DFT results

Calculations on HfO2 + 12.5 at.% Lu + 12.5 at.% Nb (cation basis), orthorhombic Pbca, antipolar (fully relaxed, single Hf24Lu4Nb4O64 SQS) with r2SCAN+rVV10 yield a cell volume per cation of 33.00 Å3.
Calculations on layered hexagonal (held flat) AlN (clamped to the wurtzite phase's (0001) plane at 0% biaxial strain) with r2SCAN+rVV10 yield a cell volume per cation of 18.31 Å3, a c/a ratio of 1.414 and a mean biaxial stress (tension positive) of -35.6 GPa.
Calculations on t-phase (P42/nmc) ZrO2 with La and Al dopants on 3.12% and 3.12% of the cation sites and compensating vacancies on 1.56% of the O sublattice (fully relaxed, single Zr30LaAlO63 SQS) with r2SCAN+rVV10 yield a cell volume per cation of 33.75 Å3.
Calculations on wurtzite AlN with Hf on 6.25% of the cation sites and compensating vacancies on 2.08% of the cation sites ((0001) film at +3% biaxial strain, one quasi-random Al44Hf3N48 cell) with r2SCAN+rVV10 yield a cell volume per cation of 22.09 Å3, a c/a ratio of 1.510, a mean wurtzite internal parameter u of 0.3955 and a mean biaxial stress (tension positive) of 11.4 GPa.
With r2SCAN+rVV10, we obtain for zinc blende AlN with B on 25% of the cation sites (stress-free, one quasi-random Al36B12N48 cell) a cell volume per cation of 18.35 Å3.
With r2SCAN+rVV10, we obtain for Pca2₁ ZrO2 with 6.25% Er on cation sites, compensated by vacancies on 1.56% of O sites ((111) epitaxial film, +2% biaxial strain, alloy modeled by one Zr30Er2O63 SQS) a cell volume per cation of 34.96 Å3, an average polar anion displacement relative to the fluorite structure of 0.240 Å and a mean biaxial stress (tension positive) of 5.8 GPa.
Calculations on Y-doped polar orthorhombic (Pca2_1) HfO2 with Y on 6.25% of cation sites, compensating vacancies on 1.56% and uncompensated vacancies on 1.56% of the O sites (zero stress, one Hf30Y2O62 SQS supercell, coherent switching path through the t-phase) with r2SCAN+rVV10 yield a volume per cation site (TS) of 33.38 Å3 and a calculated bandgap (at the transition state) of 1.60 eV.
With r2SCAN+rVV10, we obtain for titanium-doped rocksalt ZnO, dopant site fraction 2.08%, compensating cation-vacancy site fraction 2.08% (fully relaxed, single Zn46TiO48 SQS) a cell volume per cation of 19.24 Å3.
With r2SCAN+rVV10, we obtain for wurtzite GaN with 8.33% Gd on the cation sublattice (stress-free, one Ga44Gd4N48 SQS, most favourable unconstrained ferroelectric reversal path identified in a cell of 48 f.u.) (remark: 4f levels left out) a volume per cation site (TS) of 24.24 Å3, a c/a ratio at the transition state of 1.645 and a calculated bandgap (at the transition state) of 2.11 eV.
Calculations on wurtzite ZnO with Mg on 50% of the cation sites ((0001) film at -2% biaxial strain, one quasi-random Zn24Mg24O48 cell, uniform polarization reversal through the layered hexagonal structure) with r2SCAN+rVV10 yield a volume per cation site (TS) of 20.78 Å3, a c/a ratio at the transition state of 1.489 and a calculated bandgap (at the transition state) of 2.81 eV.
Calculations on wurtzite Ga0.75Sc0.25N with 2.08% La on the cation sublattice (cell relaxed to zero stress, single Ga35Sc12LaN48 SQS, all units switched together via the layered hexagonal phase) with r2SCAN+rVV10 yield a volume per cation site (TS) of 23.46 Å3, a c/a ratio at the transition state of 1.336 and a calculated bandgap (at the transition state) of 1.88 eV.
Calculations on t-phase ZrO2 (P42/nmc) with 3.12% Mg (cation-site basis) and 1.56% compensating O vacancies (O-site basis) (Zr31MgO63 SQS supercell, one configuration, matched to the polar phase's (001) plane at -1% biaxial strain, own lowest-energy orientation) with r2SCAN+rVV10 yield a cell volume per cation of 33.23 Å3 and a mean biaxial stress (tension positive) of -2.6 GPa.
Calculations on polar orthorhombic Hf0.5Zr0.5O2 with both Ge substitution (6.25% of cation sites) and uncompensated O-site vacancies (1.56% of O sites) (mechanically free, single SQS configuration Hf15Zr15Ge2O63, uniform polarization flip, spacer layers turn polar and polar layers turn into spacers) with r2SCAN+rVV10 (remark: another path to the same state is lower) yield a volume per cation site (TS) of 35.75 Å3 and a calculated bandgap (at the transition state) of 3.01 eV.
Calculations on C-doped antipolar orthorhombic Pbca Hf0.5Zr0.5O2 with 6.25% of the cation sites occupied by C (fully relaxed, single Hf15Zr15C2O64 SQS) with r2SCAN+rVV10 yield a cell volume per cation of 33.33 Å3.
With r2SCAN+rVV10, we obtain for polar orthorhombic ZrO2 (space group Pca2_1) with 3.12% of the cations replaced by Ca and 3.12% by Mo (stress-free, one Zr30CaMoO64 SQS, most favourable unconstrained ferroelectric reversal path identified in a cell of 32 f.u.) a volume per cation site (TS) of 34.25 Å3 and a calculated bandgap (at the transition state) of 2.57 eV.
Calculations on Gd-substituted Al0.75Sc0.25N in the layered hexagonal phase, kept flat, with Gd at 4.17% cation-site occupancy (fully relaxed, single Al34Sc12Gd2N48 SQS) with r2SCAN+rVV10 yield a cell volume per cation of 21.91 Å3 and a c/a ratio of 1.263.
With r2SCAN+rVV10, we obtain for monoclinic ZrO2, space group P21/c, doped with gallium (12.5% of cation sites) and containing 3.12% compensating oxygen vacancies (Zr28Ga4O62 SQS supercell, one configuration, matched to the polar phase's (001) plane at +2% biaxial strain, own lowest-energy orientation) a cell volume per cation of 34.71 Å3 and a mean biaxial stress (tension positive) of 1.2 GPa.
Calculations on monoclinic Hf0.5Zr0.5O2, space group P21/c, doped with lanthanum (6.25% of cation sites) and containing 1.56% compensating oxygen vacancies (Hf15Zr15La2O63 SQS supercell, one configuration, matched to the polar phase's (111) plane at -3% biaxial strain, own lowest-energy orientation) with r2SCAN+rVV10 yield a cell volume per cation of 34.24 Å3 and a mean biaxial stress (tension positive) of -6.5 GPa.
With r2SCAN+rVV10, we obtain for polar orthorhombic ZrO2 (space group Pca2_1) with 3.12% of the cations replaced by Sc and 3.12% by Ta (fully relaxed, single Zr30ScTaO64 SQS) a cell volume per cation of 33.76 Å3 and an average polar anion displacement relative to the fluorite structure of 0.288 Å.
Calculations on Hf0.5Zr0.5O2 + 12.5 at.% Ga (cation basis), orthorhombic Pbca, antipolar, with 3.12% of O sites empty to balance the dopant charge (fully relaxed, single Hf14Zr14Ga4O62 SQS) with r2SCAN+rVV10 yield a cell volume per cation of 32.76 Å3.
Calculations on polar orthorhombic HfO2 (space group Pca2_1) with 12.5% of the cations replaced by Gd and 12.5% by Nb (fully relaxed, single Hf24Gd4Nb4O64 SQS) with r2SCAN+rVV10 yield a cell volume per cation of 33.77 Å3 and an average polar anion displacement relative to the fluorite structure of 0.286 Å.
Calculations on (Li, Ga) co-doped layered hexagonal ZnO with 4.17% Li and 4.17% Ga on the cation sites, layers held flat (fully relaxed, single Zn44Li2Ga2O48 SQS) with r2SCAN+rVV10 yield a cell volume per cation of 22.25 Å3 and a c/a ratio of 1.301.
With r2SCAN+rVV10, we obtain for wurtzite-structure AlN containing 16.7 at.% magnesium and 8.33 at.% tantalum relative to total cations ((0001) film with εxx = εyy = +1% in the film plane, one Al36Mg8Ta4N48 SQS supercell, all dipoles reversed together via the layered hexagonal structure) a volume per cation site (TS) of 19.56 Å3, a c/a ratio at the transition state of 1.364 and a calculated bandgap (at the transition state) of 0.80 eV.
With r2SCAN+rVV10, we obtain for monoclinic (P21/c) Hf0.5Zr0.5O2 with Gd on 6.25% of the cation sites and compensating vacancies on 1.56% of the O sites (clamped to the polar phase's (001) plane at +2% biaxial strain, in its own lowest orientation, one quasi-random Hf15Zr15Gd2O63 cell) a cell volume per cation of 35.34 Å3 and a mean biaxial stress (tension positive) of -0.1 GPa.